Calculated properties

- Al4La [I4/mmm], structure optimized with r2SCAN: LAK ρλ along the a axis at constant λ 15.3 ×10⁻¹⁶ Ω m², ρ₀λ product along c (constant mean free path approximation) 11.1 ×10⁻¹⁶ Ω m², ρλ (constant λ, from direction-averaged σ) 13.6 ×10⁻¹⁶ Ω m²